DFT results

## 4Hb-TaSe2 (P63/mmc), Pd substituting for Ta (site 2 of 2), 1 in 12
rVV10 results
density of states within about 0.4 eV of the Fermi energy: 0.616 states/eV per atom

## ScAgTe2 (R3m), (11-20) surface, 8.4 Å film
PET-OMAD-S+D3(BJ) (machine-learned potential) results
γ_surf: 0.71 J m⁻²

## Ge3Zr2TiO9 (P3), B substituting for Ge (site 2 of 3), 1 in 9
r2SCAN+rVV10 results
total spin moment m_s of the cell: 1 μB
max. atomic spin moment m_s: 0.224 μB

## Pb6Se5Te (#12), neutral vacancy on the selenium sublattice (site 1 of 3), 36-atom cell
HSE06 hybrid DFT results
computed electronic gap between occupied and empty levels: 0.000 eV

## MgInF5 (C2/c), neutral Mg interstitial, 28-atom cell
HSE06 hybrid DFT results
computed largest gap near E_F: 3.649 eV
computed electronic gap between occupied and empty levels: 3.649 eV

## Co2Pd (#189)
optPBE-vdW results
density of states within about 0.2 eV of the Fermi energy: 0.884 states/eV per atom
spin polarisation near the Fermi level: -71.13 %
max. atomic spin moment m_s: 1.762 μB

## Mg7Sb (#187)
OFR2 results
remark: doubtful
density of states within about 0.4 eV of the Fermi energy: 0.424 states/eV per atom

## Ga7N2P2As3 (#1), oxygen at the nitrogen position (site 2 of 2), 1 in 4
AM05 results
computed largest gap near E_F: 0.432 eV
computed electronic gap between occupied and empty levels: 0.000 eV